Simulation summary

Q: What does r2SCAN+rVV10 with HSE06 band edges give for monolayer MoSi2N4 on NiSi2(111) (remark: this method failed a lab check: a barrier's change between two contacts, against spectra)?
A: The electron Schottky barrier is 0.861 eV and the hole Schottky barrier is 1.516 eV.

Q: What does r2SCAN+rVV10 with HSE06 band edges give for P63/mmc V2AlC(0001) on P63mc ZnO(11-20) (remark: this method failed a lab check: a barrier's change between two metals on one substrate)?
A: The electron Schottky barrier is -0.06 eV and the hole Schottky barrier is 2.58 eV.

Task: estimate the r2SCAN+rVV10 with HSE06 band edges result for L12 Ni3Si(110) on orthorhombic perovskite KNbO3(010) (remark: this method failed a lab check: a barrier's change between two metals on one substrate).
Answer: electron Schottky barrier -0.10 eV and hole Schottky barrier 3.39 eV

Task: estimate the r2SCAN+rVV10 with HSE06 band edges result for YOF(0001) (rhombohedral oxyfluoride structure) covered by Pb(001).
Answer: electron Schottky barrier 2.66 eV

Q: What does r2SCAN with HSE06 band edges give for YCu2 on AlGaN2(10-10) (remark: this method failed its lab check)?
A: The electron Schottky barrier is 1.89 eV and the hole Schottky barrier is 2.29 eV.

Q: What does r2SCAN with HSE06 band edges give for CaSi on Si(001), with B segregation (remark: this method failed its lab check)?
A: The electron Schottky barrier is 0.84 eV and the hole Schottky barrier is 0.28 eV.

Q: What does r2SCAN+rVV10 with HSE06 band edges give for R3m NiS(11-20) on Pnna GeAsSe(001) (remark: this method failed a lab check: a barrier's change between two metals on one substrate)?
A: The electron Schottky barrier is 1.67 eV and the hole Schottky barrier is 0.60 eV.

Q: What does r2SCAN with HSE06 band edges give for NiAl on ZnTe(001) (remark: this method failed a lab check: a barrier's change between two contacts on one III–V crystal; this method failed a lab check: a barrier's change between two nitrides or other such compounds on Si or Ge)?
A: The electron Schottky barrier is 1.29 eV and the hole Schottky barrier is 0.67 eV.

Task: estimate the r2SCAN+rVV10 with HSE06 band edges result for Pm-3m Cu3Au(110) on R-3m RbHoSe2(10-14) (remark: this method failed a lab check: a barrier's change between two metals on one substrate; 4f levels left out).
Answer: electron Schottky barrier 0.71 eV and hole Schottky barrier 1.85 eV

Task: estimate the r2SCAN+rVV10 with HSE06 band edges result for tetragonal MnPd(001) on cubic ZnSe(100) (remark: this method failed a lab check: a barrier's change between two metals on one substrate).
Answer: electron Schottky barrier 1.30 eV and hole Schottky barrier 1.04 eV

Task: estimate the r2SCAN+rVV10 with HSE06 band edges result for monolayer InSe on TaC(100) (remark: this method failed a lab check: a barrier's change between two contacts, against spectra).
Answer: electron Schottky barrier 0.004 eV and hole Schottky barrier 2.408 eV

Task: estimate the r2SCAN+rVV10 with HSE06 band edges result for I41md NbAs(103) on Fddd Ag2SeO4(111) (remark: this method failed a lab check: a barrier's change between two metals on one substrate).
Answer: electron Schottky barrier 0.12 eV and hole Schottky barrier 1.91 eV

Q: What does r2SCAN with HSE06 band edges give for MgRh on Ge(001) (remark: this method failed its lab check)?
A: The electron Schottky barrier is 0.56 eV and the hole Schottky barrier is 0.10 eV.

Task: estimate the r2SCAN+rVV10 with HSE06 band edges result for Cr(110) on Ga2O3(100) (β-gallia structure).
Answer: electron Schottky barrier 0.13 eV

Task: estimate the r2SCAN+rVV10 with HSE06 band edges result for B1 HoAs(100) on t-HfO2(001) (remark: this method failed a lab check: a barrier's change between two metals on one substrate; 4f levels left out).
Answer: electron Schottky barrier 1.24 eV and hole Schottky barrier 5.07 eV

Task: estimate the r2SCAN with hybrid band edges result for amorphous Nb0.8Al0.2O2.3 on GaN (remark: a learned potential made the glass; this method failed a lab check: barrier for electrons).
Answer: conduction band offset (Nb0.8Al0.2O2.3 relative to GaN) 0.887 eV

Task: estimate the r2SCAN+rVV10 with HSE06 band edges result for Sc(0001) on CaO(110) (rock salt structure).
Answer: electron Schottky barrier 1.08 eV

Q: What does r2SCAN with HSE06 band edges give for MnSi on Si(111), with Mo segregation (remark: this method failed its lab check)?
A: The electron Schottky barrier is 0.43 eV and the hole Schottky barrier is 0.69 eV.

Task: estimate the r2SCAN with hybrid band edges result for amorphous Sc0.7Si0.3O1.41N0.16 on GaN (remark: a learned potential made the glass; this method failed a lab check: barrier for electrons).
Answer: conduction band offset (Sc0.7Si0.3O1.41N0.16 relative to GaN) 2.234 eV

Task: estimate the r2SCAN with hybrid band edges result for the B0.6Al0.4O1.5/WSe2 monolayer insulator-semiconductor interface (remark: a learned potential made the glass; this method failed its lab check).
Answer: conduction band offset (B0.6Al0.4O1.5 relative to WSe2) 2.21 eV and valence band offset (hole barrier) 4.847 eV

Task: estimate the r2SCAN with HSE06 band edges result for Mg on Ge(110).
Answer: electron Schottky barrier 0.58 eV and hole Schottky barrier 0.08 eV

Task: estimate the r2SCAN with HSE06 band edges result for Zr3Cu4Si2 on 4H-SiC(0001) (remark: this method failed its lab check).
Answer: electron Schottky barrier 0.67 eV and hole Schottky barrier 2.46 eV

Task: estimate the r2SCAN+rVV10 with HSE06 band edges result for body-centered cubic Ta(110) on rhombohedral CuInO2(01-12) (remark: this method failed a lab check: a barrier's change between two metals on one substrate).
Answer: electron Schottky barrier 0.15 eV and hole Schottky barrier 1.53 eV

Q: What does r2SCAN with hybrid band edges give for amorphous Ta0.9Pr0.1O2.4 on Si (remark: a learned potential made the glass; this method failed its lab check; 4f levels left out)?
A: The conduction band offset (Ta0.9Pr0.1O2.4 relative to Si) is 0.702 eV and the valence band offset (hole barrier) is 3.762 eV.

Q: What does r2SCAN+rVV10 with HSE06 band edges give for MgSiN2(100) (β-NaFeO2 structure) covered by Fe(110)?
A: The electron Schottky barrier is 2.83 eV.

Q: What does r2SCAN with HSE06 band edges give for Hf2Si on Si(111), with segregated La (remark: this method failed its lab check)?
A: The electron Schottky barrier is 0.45 eV and the hole Schottky barrier is 0.67 eV.

Q: What does r2SCAN with HSE06 band edges give for WC on AlGaN2(10-10) (remark: this method failed its lab check)?
A: The electron Schottky barrier is 2.04 eV and the hole Schottky barrier is 2.14 eV.

Task: estimate the r2SCAN with HSE06 band edges result for Zr2Si on O-terminated diamond(110) (remark: this method failed its lab check).
Answer: electron Schottky barrier 3.25 eV and hole Schottky barrier 2.04 eV

Q: What does r2SCAN with HSE06 band edges give for NiSi2 on CdSe(0001) (remark: this method failed a lab check: a barrier's change between two contacts on one III–V crystal; this method failed a lab check: a barrier's change between two nitrides or other such compounds on Si or Ge)?
A: The electron Schottky barrier is 0.02 eV and the hole Schottky barrier is 1.40 eV.

Task: estimate the r2SCAN+rVV10 with HSE06 band edges result for face-centered cubic Pd(111) on rhombohedral RbErS2(10-14) (remark: this method failed a lab check: a barrier's change between two metals on one substrate; 4f levels left out).
Answer: electron Schottky barrier 1.28 eV and hole Schottky barrier 1.88 eV

Task: estimate the r2SCAN with hybrid band edges result for the Al0.6Y0.4O1.5/4H-SiC insulator-semiconductor interface (remark: a learned potential made the glass; this method failed a lab check: barrier for electrons).
Answer: conduction band offset (Al0.6Y0.4O1.5 relative to 4H-SiC) 0.758 eV

Task: estimate the r2SCAN+rVV10 with HSE06 band edges result for Pm-3m Cu3Au(100) on P4/nmm WO3(001) (remark: this method failed a lab check: a barrier's change between two metals on one substrate).
Answer: electron Schottky barrier -0.82 eV and hole Schottky barrier 2.49 eV